compound; symmetry; system; method; remark; surface formation energy [J m-2]
CaPtAl; Pbcm; (010) surface, 3.8 Å film; PBEsol; -; 1.40
Nb₃Ni₅Sb₅; C2; (1 0 0) surface plane, 4.6 Å thin film; HSE06; doubtful: it includes the strain energy of another functional's geometry; 1.57
SrHfIr₂Al; I4̄m2; (1 0 0) surface plane, 12.7 Å thin film; optB88-vdW; doubtful: it includes the strain energy of another functional's geometry; 1.66
In₆P₅As; C2; (1 0 0) surface plane, 6.3 Å thin film; HISS; doubtful: it includes the strain energy of another functional's geometry; 0.81